First-principles data

the Ga_Al centre near the interface of Al2O3-capped Al0.25Ga0.75N(0001) (1.2 Å from the N-face Al0.25Ga0.75N (000-1) interface (interface 2) into the amorphous Al2O3, bonded to 1 N + 4 O) was studied in hybrid DFT (HSE06) (remark: one site in one model; this method missed its lab check), where its thermodynamic charge transition level ε(+1/0) referenced to the Al0.25Ga0.75N valence band maximum equals 0.28 eV, its E_CBM(Al0.25Ga0.75N) − ε(+1/0) equals 3.43 eV, its Fermi level above the amorphous Al2O3 VBM at which charge states +1 and 0 have equal formation energy equals 1.21 eV and its thermodynamic transition level (+1/0), energy below the conduction band minimum of amorphous Al2O3 equals 4.22 eV. An O atom (neighbours Ga at 1.86 Å (which has 4 O), In at 2.09 Å (5 O), In at 2.18 Å (4 O); 2.62 Å from the defect) at an O vacancy holding one H (charge -1; as H on metal; the missing O was bonded to 2 In and 1 Ga; nearest metals In at 1.6 Å, Ga at 1.8 Å, In at 2.5 Å, Ga at 3.1 Å and Ga at 3.3 Å) in amorphous In-Ga-O with In:Ga = 1:2 was studied in LAK ΔSCF on r²SCAN geometries (remark: not checked against measurements; a learned potential made the glass; metals trap two of the electrons, and in HSE06 such forms are almost never as stable as charge +1; without the cell's charged background, about 0.2 eV higher per unit of positive charge), where its O 1s XPS binding energy shift vs. the mean over O atoms in the defect-free film equals -0.79 eV. The etch step (*N)3SiF + HF(g) → (*N)2SiF2 + *NH (HF breaking the Si-N back bond, with a neighbouring group of the surface as the proton's relay) on non-crystalline Si3N4 with surface concentrations [NH2] = 4.3 nm⁻² and [NH] = 4.3 nm⁻² (1.16 nm² slab cell, reaction at the Si with starting bonds of 1.61 Å to F and 1.74, 1.74 and 1.75 Å to N, of which the 1.74 Å one is cleaved) was studied in HSE06-D3(BJ)//r²SCAN+rVV10 (remark: r2SCAN+rVV10 missed its lab check on barriers; a higher saddle may lie on the way; its edge-sharing tetrahedra may be unusually reactive; one patch of a glass that a learned potential made; one site of one small amorphous model; the saddle covers only a later part of the step; the surface is metastable, as it has a lower form), where its transition-state energy relative to the separated reactants equals 1.19 eV. Within HISS, a regular Si–Si bond with an extra F near the interface of SiO2 on Si0.5Ge0.5(001) at its own relaxed lattice constant (0.7 angstroms inside the Si0.5Ge0.5 from interface 2) (remark: one site in one model; shallow levels aren't counted; the passivant doesn't stay bonded at the defect) is found to have a lowest-energy charge state with the Fermi level at the Si0.5Ge0.5 valence band edge of 1 e and a charge state with the lowest formation energy for EF at the CBM of Si0.5Ge0.5 of -1 e.